Calculated properties

r2SCAN meta-GGA gives a (105) slab of Hf2TiN (Immm) an E_surf of 2.14 J m-2.